A silver-for-indium substitution (Ag_In) in In1 Mg2 Pt1 Sr1 in I4mm (substituted fraction x = 1/5) was studied in r²SCAN, where its energy of substitution equals 0.3 eV. Within HSE06, a film, in (100) orientation, of Pd1 Sn2 Sr1 Zn1 (ca. 9 Å thick, in the ordered crystal's own setting, outermost Pd sites occupied by Au) is found to have a WF of 4.0 eV. A vanadium-for-nickel substitution (8-fold site) in Ni5 Si3 in P63/mcm (substituted fraction x = 1/20) was studied in HSE06, where its D(E) averaged from about 0.4 eV below to about 0.4 eV above E_F equals 0.226 states/eV per atom. Within r²SCAN, TiTa2W8 in C2/m is found to have a minimum nearest-neighbour distance of 2.724 Å.